DFT results

With DFT-HSE06, we obtain for MoN2 (P63/mmc) a calculated smallest direct gap of 1.58 eV, a calculated band gap with SOC of 1.51 eV and a calculated direct band gap with SOC of 1.51 eV.